First-principles data

According to r²SCAN, CrTi₄N₅ (C2/m) has a G-modulus of 193 GPa and an elastic modulus of 474 GPa.
According to r²SCAN, Co2MnN3 (I-4m2) has a maximum local magnetic moment of 2.17 μB, a magnetic polarization J of 0.00 T and an abs((N_↑ − N_↓)/(N_↑ + N_↓)) at E_F of 0.00 %.
According to band alignment (HSE06, as a correction to r2SCAN+rVV10), the delafossite LaCuO₂(011̄2) surface (against: GaAs) has a HSE06 conduction band offset relative to GaAs for the most stable surface of 2.47 eV, a HSE06 hole injection barrier from GaAs at the lowest-energy surface of -0.03 eV and a lower of the HSE06 electron and hole injection barriers from GaAs of -0.03 eV.
At the r²SCAN level, NdY2Ta3O12 (C2/c) shows a heat of formation of -3.54 eV/atom.
According to r²SCAN, strontium metasilicate (Pm3̄m) has a mass density of 5.55 g/cm³, an energy above the convex hull of competing phases of 284 meV per atom and a crystal binding energy relative to isolated atoms of 5.96 eV/atom. As measured, SrSiO3 (monoclinic, C2/c) has a density of 3.65 g/cm³.
At the GGA-PBEsol level, ZrFeSi (Pnma) shows a mass density of 6.71 g/cm³, an energy above the convex hull of competing phases of -32 meV per atom and a N(E_F) of 0.45 per eV per atom.
According to RPBE, the (001) surface of PdPtSe2 (P42/mmc) (slab: large) has a ΔE_H (RPBE) of 0.17 eV, a ΔE_S (RPBE) of 0.85 eV and a ΔE_H* − ΔE_S* (RPBE) of -0.67 eV.
At the r2SCAN+rVV10 level, NaPb₁₂WS₁₄ (R3̄) (remark: the magnetic order is undecided) shows a magnetic moment per atom of 0.11 μB/atom.
At the r²SCAN level, Ca2ZnN2 (I4/mmm) shows a compression modulus of 89 GPa.
According to r²SCAN, Mo₃B₂ (P4/mbm) has an atomic volume of 11.4 Å^3/atom.
According to r²SCAN, La₄FeIr₅ (C2) (remark: the magnetic order is undecided) has a magnetic moment per atom of 0.00 μB/atom.
At the r2SCAN+rVV10 level, Pt₃Te₂ (R3̄m) shows a magnetic moment per atom of 0.00 μB/atom.
According to r2SCAN+rVV10, Y3N2 (R-3m) has an atomic volume of 18.3 Å^3/atom.
According to r²SCAN, neutral V_N in ScHf₅N₄ (C2/m) has a change in net spin moment caused by a single vacancy of 0.00 μB.
According to fully quasi-harmonic phonons in HSE06 (with r2SCAN's k-mesh correction), BiZn6IO12 (R-3) has an α_V/3 (300 K, full QHA, HSE06) of 7.9 10⁻⁶/K.
At the r2SCAN+rVV10 level, RbSiF₅ (Cm) shows a G-modulus of 4 GPa and an elastic modulus of 11 GPa.